First-principles data

Crystal	Symmetry	Theory	Remark	Conduction-band effective mass [m₀]
GaAl2PAs2	Imm2, no. 44	DFT-LDA	doubtful	0.32